Formula & Case & Theory & Remark & Zero-point correction to the reaction energy (from the free gas and the empty glass) [eV] \\
\hline
a-HfAl2O5 & reaction Al-O + HCl → Al-Cl + H-O of one molecule with one Al-O bond, for one 1.99 Å Al–O bond chosen for a low-energy transition state, attacked Al bonded to 5 O, leaving O bonded to 2 Al and 1 Hf at 86° and 130° to that bond & r²SCAN+rVV10 & a learned potential made the glass; other bonds change too; the molecule falls apart with no barrier & 0.18 \\